DFT results

[DFT (PBEsol)] oxygen grain-boundary diffusion along the CSL Σ5 (310)[001] symmetric tilt boundary in face-centred cubic iridium (remark: the same calculation in r2SCAN missed its lab check): segregation energy from its most stable site in bulk Ir (negative if bound) = -1.67 eV
[r2SCAN meta-GGA] interfacial diffusion of Ru along the Ti-terminated Ir(111)–TiN(111) coincidence boundary, matched at 16:13 surface cells, rotated by 13.9°, TiN strained by 0.8% and 0.8% (remark: this method missed its lab check; an idealized interface; metastable, as the host can rebuild around the defect; not relaxed in its magnetic state): segregation energy from its most stable site in bulk Ir (negative if bound) = 0.04 eV